- tetragonal AlB$_3$N$_4$ (P$\bar{4}$m2, tetragonal), uniaxially strained by +3% along [110], zero transverse strain: G0W0+BSE index of refraction n at a wavelength of 589 nm accounting for electron-hole attraction 2.160
- trigonal Ni$_2$Zn$_2$Ge (P$\bar{3}$m1, trigonal): LAK (remark: doubtful: it includes the strain energy of another functional's geometry) E$_f$ -0.15 eV atom⁻¹
- monoclinic Rb$_2$KPdCl$_5$F (Cm, monoclinic): optB86b-vdW (remark: doubtful: the average over energy may be far from the value at the Fermi level itself, and can even change the other way) DOS near E$_F$ (about ±0.2 eV) 0.517 states/eV per atom
- orthorhombic CdPtSn$_2$O$_6$ (Cmmm, orthorhombic), -1.5% strain applied along the [001] axis: PBEsol lowest zone-center optical phonon frequency (negative if imaginary) 59.05 cm^-1
- hexagonal CaCuSi$_2$ (P6$_3$/mmc, hexagonal): SOGGA lowest zone-center optical phonon frequency (negative if imaginary) 73.63 cm^-1
- tetragonal AgCu$_2$AuSn$_2$ (I4mm, tetragonal): PET-OMat-S (machine-learned potential) bulk modulus B 80 GPa
- orthorhombic In$_2$Al$_2$NP$_3$ (Pmm2, orthorhombic), +3% strain applied along the [010] axis: PBEsol lowest zone-center optical phonon frequency (negative if imaginary) 68.66 cm^-1
- monoclinic As$_3$AlN$_3$Sb (Cm, monoclinic): PET-MAD-S 1.6 (machine-learned potential) mean atomic volume 17.4 A^3/atom